DFT results

We ran transition-state theory on ωB97M-V//r2SCAN+rVV10 on the reaction Mo(CO)6 → Mo(CO)5* + CO on OH/NH-covered β-Si3N4(0001), with 6.0 OH nm⁻² and 6.0 NH nm⁻² (1.50 nm² cell, gas at 10 Pa) (remark: r2SCAN+rVV10 missed its lab check on sticking probabilities; the slab has a lower form) and found that its Arrhenius activation energy of the reaction from the adsorbed state at 250 °C is 1.48 eV, its log10 k_fwd (k_fwd in s⁻¹, adsorbed reactant) at 250 °C is -1.0, its base-10 logarithm of the reverse rate coefficient in s⁻¹ at 250 °C is 7.0 and its lg of the reactive collision probability at the surface at 250 °C is -12.5. When the copper–rhodium neutral-atom pair in isolation (lowest electronic state found) is calculated with scalar-relativistic r2SCAN, the energy difference ΔE between the second-lowest and lowest electronic configurations found at a separation of 2 Å is 0.19 eV and the energy difference ΔE between the second-lowest and lowest electronic configurations found at a separation of 2.2 Å is 0.17 eV. We ran HSE06 (relaxed in HSE06) on one added water molecule (whole or as two hydroxyls) in amorphous In-Ga oxide (In:Ga = 1:1) (at a site beside a void where it rests at charge 0 as two hydroxyls, with O bonded to In at 2.16 Å, In at 2.31 Å, In at 2.50 Å, and O bonded to Ga at 1.95 Å, In at 2.35 Å, In at 2.38 Å) (remark: a learned potential made the glass; not checked against measurements, and a related check on crystals missed; one site in one model) and found that its reaction energy for dissociation of the molecule into two hydroxyls is -0.45 eV. We ran DFT-PBEsol on Ru_5 cluster on the clean RuO2(110) surface (lowest heaped or upright form) (remark: the slab's magnetism may be an artefact) and found that its smallest Ru-Ru separation within the cluster is 2.23 Å, its min. distance to a surface oxygen atom is 1.91 Å, its Σq_Bader over the cluster atoms is 1.89 e, its total Hirshfeld spin moment of the cluster is 0.9 μ_B and its metal–support adhesion energy of the whole cluster, with the free cluster held in its adsorbed shape (positive if bound) is 11.26 eV. We ran PBE0-D3(BJ)//ωB97X-D3(BJ) on the gas-phase ion-pair formation e⁻ + BCl3(AsH3) → BCl2(AsH3)⁺ + Cl⁻ + e⁻ (remark: not checked against measurements) and found that its minimum energy thermochemically required for the reaction at 0 K is 7.07 eV. We ran rev-vdW-DF2//r2SCAN+rVV10 on the removal of one surface atom as InF3(g) on initially clean InP(110) with 2.0 adsorbed HF molecules per nm² (1.47 nm² cell) (remark: not checked against measurements; a rebuilt layer, which a real surface needn't reach; an upper bound) and found that its E_removal (easiest site found, any ligands from the surface) is 3.86 eV. When the ligand transfer O* + NbF5 → O-NbF4* + F*, which hands F to a top Hf atom (originally bonded to 6 O) on clean monoclinic HfO2(-111) surface (1.31 nm² cell) is calculated with r2SCAN+rVV10, the transition-state Bader charge of the reacting Hf atom is 2.76 e, the transition-state Bader charge of the reacting O atom is -1.15 e, the transition-state Bader charge of the reacting Nb atom is 3.00 e and the transition-state Bader charge of the reacting F atom is -0.74 e. When an O atom (bonded to 1 In, 1 Ga and 1 Zn; 3.55 Å from the defect) at an O vacancy holding one H (charge +1; as H on metal; the missing O was bonded to 1 Ga and 2 Zn; nearest metals Zn at 1.9 Å, Ga at 1.9 Å, Zn at 2.3 Å, Zn at 3.5 Å and In at 3.6 Å) in amorphous multicomponent oxide with In, Ga and Zn cations in a mole ratio of 1:1:4 is calculated with HSE06 on r2SCAN geometries (remark: such values missed their lab check; a learned potential made the glass), the C_Q (e²qQ/h) of ¹⁷O is 5.25 MHz. When tetrakis(ethylmethylamido)hafnium adsorbed on (0001)-oriented Ru with a (2×2) superstructure of hcp-bound O (one O per four surface Ru atoms) (1.01 nm² cell) is calculated with transition-state theory on rev-vdW-DF2//r2SCAN+rVV10 (remark: not checked against measurements; crowded by its periodic images), the Arrhenius parameter Ea of molecular desorption at 250 °C is 2.36 eV, the log10(k_des/s⁻¹) for molecular desorption at 150 °C is -4.7, the log10(k_des/s⁻¹) for molecular desorption at 250 °C is 0.7, the log10(k_des/s⁻¹) for molecular desorption at 350 °C is 4.3 and the log10(k_des/s⁻¹) for molecular desorption at 450 °C is 6.9. We ran DFT-PBEsol on Ba-alloyed SrTiO3 perovskite with 1 Ba on the Sr sublattice per 4 formula units ((111) film at 0% biaxial strain, space group Pm, pseudocubic axes a ≤ b ≤ c) (remark: not checked against measurements; for one orientation of the dopants; the cell is polar, so this may be a frozen ferroelectric's response; omits the quantum motion that keeps real SrTiO3 non-polar; includes local shifts around the defects) and found that its point-charge polarization with formal ionic charges is 16.4 μC cm⁻². We ran DFT-r2SCAN on cleavage on the (10-10) plane of AlN (P63mc) (wurtzite structure, cut between atomic planes 1.79 Å apart, with Al and N outermost on both sides) and found that its rigid decohesion energy at an opening of 1.4 Å is 4.627 J/m2, its rigid decohesion energy at an opening of 1.9 Å is 5.335 J/m2, its rigid decohesion energy at an opening of 2.6 Å is 5.761 J/m2, its rigid decohesion energy at an opening of 3.6 Å is 5.948 J/m2 and its unrelaxed W_sep at large separation is 6.006 J/m2. We ran HSE06-D3(BJ)//r2SCAN+rVV10 with a CCSD(T) cluster correction on the reaction BH3(g) + Cl* → BH2* + HCl(g) (exchange with a surface group; the two bonds swap partners) at a surface Si atom on Cl-covered Si(001)-2×1 (2.36 nm² cell) (remark: not checked against measurements) and found that its activation energy Ea measured from the adsorbed state is 2.13 eV, its barrier height measured from the separated reactants is 1.97 eV, its reverse energy barrier from the product state before desorption is 1.56 eV and its overall ΔE‡ including the desorption step (greatest rise from any state to any that follows it) is 2.13 eV. We ran rev-vdW-DF2//r2SCAN+rVV10 on iPrOH adsorbed on fluorinated rutile TiO2(110), with 5.2 terminal F and 5.2 bridging F per nm² (coverage 0.87 per nm², intact) (remark: not checked against measurements; depends on the slab's thickness; the surface is metastable, as it has a lower form) and found that its adsorption energy E_ads (negative = exothermic) is -0.55 eV. We ran scalar-relativistic MP2 on an isolated pair of neutral Mo and Cs atoms (lowest electronic state found, spin-unrestricted) (remark: unlike r2SCAN's) and found that its Nα − Nβ at R = 1.3 Å is 1. We ran ωB97M-V/SMD//B3LYP-D4 with 12 explicit outer waters on [AsO2(C2H3O2)(OH)]- in aqueous media (tetrahedral, singlet, ligand bound by 1 carboxyl O; ligand, in any protonation state: acetate) (remark: a species may have a lower form) and found that its total IAO charge of the explicit outer hydration shell is -0.31 e. When the reaction Hf(NMe2)4 → Hf(NMe2)3* + NMe2* (Hf(NMe2)4 = tetrakis(dimethylamido)hafnium) at a full inhibitor layer of pyridine (bound by pyridine → C5H4N* + ½ H2; 4.7 per nm²) on bare Cu(111) (1.48 nm² cell, gas at 10 Pa) is calculated with transition-state theory on r2SCAN+rVV10 (remark: not checked against measurements; from a constrained structure, not a true saddle; the final products' energy is unknown; the inhibitors move aside, over an unknown barrier; with estimated vibrations), the log10 of net reaction events per site per second at 150 °C, disregarding competing reactions is -49.7, the log10 of net reaction events per site per second at 250 °C, disregarding competing reactions is -41.2 and the log10 of net reaction events per site per second at 350 °C, disregarding competing reactions is -35.4. When CH3C-covered Al-terminated Al3Ti(110) (1.4 nm² cell) is calculated with RPBE//rev-vdW-DF2 (remark: not checked against measurements; the surface itself rearranges; at best metastable in rev-vdW-DF2), the integral formation energy per adsorbate at 8.6 nm⁻², CH4(g)/H2(g) references is 3.27 eV. We ran DFT-r2SCAN on an O atom (bonded to 2 In and 1 Zn at 1.91 to 2.07 Å) in amorphous multicomponent oxide with In, Ga and Zn cations in a mole ratio of 2:2:1 (defect-free, quenched sample 5) (remark: such values missed their lab check; a learned potential made the glass; the sign means little, as η is near 1) and found that its C_Q (e²qQ/h) of ¹⁷O is 4.07 MHz and its η (EFG) is 0.94. When gaseous GeMe3(GeH3) is calculated with PBE0-D3(BJ), the r(Ge-C) between the central atom and the ligand is 1.954 Å, the Ge-Ge distance (centre to ligand) is 2.417 Å, the q(Ge) of the central atom, IAO is 0.78 e and the atoms-in-molecules (AIM) charge of the central Ge atom is 1.25 e. When the vapor-phase ligand metathesis of RhF6 with SiH2Cl2 giving RhHF5 and SiHCl2F is calculated with ωB97X-D3(BJ), the d(Si–F) of the new bond in the second product is 1.59 Å, the Mayer bond order of the second product's new silicon–fluorine bond is 1.15 and the q_Hirshfeld(Si) in product 2 is 0.43 e. We ran r2SCAN+rVV10 on the reaction Hf-O + H2 → Hf-H + H-O of one molecule with one Hf-O bond in amorphous HfSiO4 (at one 1.94 Å bond picked for a low transition state and for a low product, with the attacked Hf bonded to 7 O, and the leaving O to 2 Hf at an angle of 122° to the bond, with the molecule beside it, before it reacts) (remark: a learned potential made the glass; other bonds change too) and found that its net Bader charge of the hafnium atom under attack is 2.64 e, its Bader charge q(O) of the leaving atom is -1.22 e, its net Bader charge on the reacting molecule's attacking H is -0.03 e and its AIM charge on the hydrogen atom being transferred is 0.04 e. When an isolated pair of neutral Cr and Pd atoms (lowest electronic state found, relative to the separate atoms) is calculated with scalar-relativistic Hartree-Fock (remark: not checked against measurements), the interaction energy at a separation of 1.2 Å is 49.03 eV, the interaction energy at a separation of 1.3 Å is 32.52 eV, the interaction energy at a separation of 1.4 Å is 21.85 eV, the interaction energy at a separation of 1.5 Å is 14.31 eV, the interaction energy at a separation of 1.6 Å is 9.370 eV and the interaction energy at a separation of 1.8 Å is 3.965 eV. When the gas-phase dissociative electron attachment e⁻ + PhNHMe → C6H6N (SMILES [NH]c1ccccc1) + CH3⁻ (parent molecule: N-methylaniline) is calculated with ωB97M-V//ωB97X-D3(BJ) (remark: not checked against measurements), the minimum energy thermochemically required for the reaction at 0 K is 3.06 eV. When interstitial H in amorphous In-Zn oxide (In:Zn = 1:5) (150-atom sample no. 2) is calculated with HSE06 + transition-state theory with r2SCAN prefactors (remark: a learned potential made the glass; the activation energy is too high, to judge by measurements), the activation energy of diffusion for the defect in the +1 charge state, 100–400 °C is 1.24 eV and the lg(D0 / cm² s⁻¹), charge state +1, Arrhenius fit over 100–400 °C is -1.3.